Formula	Symmetry	Theory	Result
C11H10Cl2N2O4	P-1	HSE06	calculated E_gap 3.2 eV
Sc3HfCu2	P4/mmm	r²SCAN	C11 149 GPa; C12 52.8 GPa; C13 61.2 GPa; C33 130 GPa; C44 51.1 GPa; C66 41.3 GPa
LaMg₅Cu₂	Immm	r²SCAN	unscreened Drude plasma frequency ħω_p 5.14 eV; lowest principal unscreened plasma frequency 4.47 eV; lowest-energy plasmon 10.88 eV; LSPR quality factor −ε′/ε″ (λ = 633 nm) 1.0; opaque-surface solar absorptance α_sol 28 %; VLT (10 nm film) 32 %
Sc₆AlSn₂	P-62m	r²SCAN	imaginary part of the dielectric constant due to interband transitions at 3 eV 11; imaginary part of the dielectric constant due to interband transitions at 5 eV 6.9
CaGa₂	Imma	r²SCAN	Ca-site V_zz 0.79 ×10²¹ V/m²; EFG asymmetry parameter η at the Ca site 0.11; modulus of the calcium nuclear quadrupole coupling e²Qq/h 0.779 MHz; highest Ca NQR frequency 0.167 MHz; Ga-site V_zz 1.77 ×10²¹ V/m²; EFG asymmetry parameter η at the Ga site 0.78
Cs2CuH4F10	P21/c	r²SCAN	Cs-site V_zz 4.48 ×10²¹ V/m²; EFG asymmetry parameter η at the Cs site 0.40; modulus of the cesium nuclear quadrupole coupling e²Qq/h 0.372 MHz; highest Cs NQR frequency 0.078 MHz; Cu-site V_zz 11.1 ×10²¹ V/m²; EFG asymmetry parameter η at the Cu site 0.88
CaMg₄Cu	Pmma	r²SCAN	intraband plasma frequency 4.83 eV; √⟨v_F²⟩ 7.01 ×10⁵ m/s; ρ_0λ product 15.8 ×10⁻¹⁶ Ω m²; lowest Drude plasma frequency 3.66 eV; largest intraband plasma frequency 5.49 eV; resistivity–mean free path product along the best axis 12.6 ×10⁻¹⁶ Ω m²
NaY₂Se₃	Immm	r²SCAN	volume per atom 24 A^3/atom
La4Ir3Ga16	P4/mmm	r²SCAN	volume per atom 19 A^3/atom
Tl₃CeNp₃S₈	R-3m	r²SCAN+rVV10	local magnetic moment on Ce 0.76 Bohr magnetons; local magnetic moment on Np 3.47 Bohr magnetons
KAg₂SnF₈	P2/m	r²SCAN	net magnetization 0.0 μ_B/atom
VCuAl2	P4/mmm	r²SCAN	intraband plasma frequency 3.41 eV; √⟨v_F²⟩ 4.25 ×10⁵ m/s; ρ_0λ product 19.6 ×10⁻¹⁶ Ω m²; lowest Drude plasma frequency 3.00 eV; largest intraband plasma frequency 4.11 eV; resistivity–mean free path product along the best axis 14.2 ×10⁻¹⁶ Ω m²